[HSE06] Ba2AgZn3In4 in C222, Ga substituting for In (site 2 of 3), 1 in 12: energy of substitution = 0.2 eV